Simulation summary

According to r2SCAN+D3(BJ), WTi3SSe7 (space group P3m1) has a volume of 21.4 Å³ per atom.